First-principles data

crystal; case; theory; remark; result
interstitial Sr in amorphous Al₂O₃; charge state 0, averaged over the lowest-energy site in each cell; DFT (r2SCAN); "a learned potential made the glass; charge or spin leaves the guest in some cells"; "Q_B(Sr) 1.60 e; total spin magnetic moment 0 Bohr magnetons"
single Sr atom on freestanding 1H-MoS₂ monolayer with one S vacancy in the top S layer; initial adsorption site, atom arriving from below; r2SCAN+rVV10; -; "Q_B(Sr) 1.57 e; Hirshfeld-partitioned spin magnetization on Sr 0.01 Bohr magnetons; total spin magnetic moment 2 Bohr magnetons; minimum Sr–S distance 2.70 Å"
interstitial Sr in fluorinated silica glass (SiOF) containing 7% F; charge state +1, averaged over the lowest-energy site in each cell; DFT (r2SCAN); the glass is a bond-switching model; "Q_B(Sr) 1.30 e; total spin magnetic moment 1 Bohr magnetons"
isolated Sr atom on a suspended pristine 1T-PtS₂ monolayer; at the site where it adsorbs; r2SCAN+rVV10; -; "Q_B(Sr) 1.55 e; Hirshfeld-partitioned spin magnetization on Sr 0.00 Bohr magnetons; total spin magnetic moment 0 Bohr magnetons; minimum Sr–S distance 2.67 Å; minimum Sr–Pt distance 3.32 Å"